* HfSiO₄ [P2₁]: DFT-PBE effective mass of electrons 0.66 mₑ
* Sr₄GeSeTe₄ [R3m]: rSCAN effective mass of electrons 0.29 mₑ
* Ga₄SrBaTe₈ [C2]: DFT-PBE (remark: doubtful: the gap is so narrow that the bands may be inverted) effective mass of electrons 0.20 mₑ
* MoW₃O₁₂ [P4mm], pressure: 12 GPa: DFT (LDA) (remark: doubtful: the gap is so narrow that the bands may be inverted) effective mass of electrons 0.21 mₑ
* WMgSr₂O₆ [I4/m]: DFT (LDA) effective mass of electrons 1.11 mₑ
* In₃AlPAs₃ [Pm], pressure: 1.5 GPa: DFT-PBE effective mass of electrons 0.03 mₑ
* CuAu-ordered InAlAs₂, uniaxially strained by +1.6% along [110], zero transverse strain: DFT-PBE effective mass of electrons 0.05 mₑ
* In2GaP2As [Imm2]: SCAN effective mass of electrons 0.07 mₑ
* bronze-phase TiO₂: GFN1-xTB (tight binding) (remark: doubtful) effective mass of electrons 2.45 mₑ [experimental value: TiO2 (anatase, I41/amd): electron mass = 1 m_e (approximate)]
* Ba2GaTaO6 [P4/mmm]: DFT (LDA) (remark: doubtful) effective mass of electrons 0.41 mₑ
* LiBiO3 [R-3c]: DFT-r2SCAN effective mass of electrons 0.58 mₑ
* HgPbTe₂ [R3m]: r²SCAN+D3(BJ) effective mass of electrons 0.25 mₑ
* ZnCdSSe [P3m1], uniaxially strained by +3.6% along [0001], zero transverse strain: DFT (LDA) (remark: doubtful: the gap is so narrow that the bands may be inverted) effective mass of electrons 0.06 mₑ
* Ta₂AgLiO₆ [R32]: DFT-PBE effective mass of electrons 0.61 mₑ
* KCsGe₂Br₆ [Pm], uniaxially strained by -3% along [100], zero transverse strain: r²SCAN+D3(BJ) effective mass of electrons 0.53 mₑ
* SnWO5 [Pmc21], -1% uniaxial strain along [001]: r²SCAN+SOC effective mass of electrons 1.26 mₑ
* h-BN: non-SCC DFTB+LJ (tight binding) effective mass of electrons 0.56 mₑ
* Sn₂SSe₃ [P3m1]: mBJ effective mass of electrons 0.35 mₑ
* ZrHfC₂O₈ [I-4m2], pressure: 1.5 GPa: DFT-PBE effective mass of electrons 1.71 mₑ
* Al₃Ga₃AsP₅ [P1]: PBE+D3+SOC (remark: doubtful) effective mass of electrons 0.47 mₑ
* Ta₃SbO₁₀ [Pm], [010] axis strained uniaxially by +2.25%: DFT-PBE effective mass of electrons 0.63 mₑ
* Ga7P4As2Sb [Cm]: DFT-PBEsol (remark: doubtful) effective mass of electrons 0.07 mₑ
* PbGeSiN4 [Pm], on the lattice of SnGeSiN4: DFT-PBEsol effective mass of electrons 0.23 mₑ
* ScPb2NbO6 [Pmm2]: DFT-r2SCAN (remark: doubtful) effective mass of electrons 1.00 mₑ
* TiWO5 [I4mm]: LAK (remark: doubtful) effective mass of electrons 0.43 mₑ
* AlLaO₃ [Imma], under biaxial strain of -3% in the (001) plane: PBE+D3 effective mass of electrons 0.67 mₑ
* Sn₂K₂Se₅ [C2/c]: mBJ+SOC effective mass of electrons 0.35 mₑ
* ZrHfMgSrO₆ [Pmm2]: DFT-PBE effective mass of electrons 0.46 mₑ
* RbSbF₆ [R-3], using the RbAsF₆ cell parameters: DFT-r2SCAN effective mass of electrons 0.82 mₑ
* NaLiTaNbO6 [R3], -1.6% biaxial strain in the (0001) plane: DFT-PBE effective mass of electrons 1.49 mₑ
* KTlBr2 [P-3m1]: DFT-PBEsol effective mass of electrons 0.37 mₑ
* Zn₂CdS₃ [P3m1], uniaxially strained by -3.6% along [1-100], zero transverse strain: TPSS effective mass of electrons 0.17 mₑ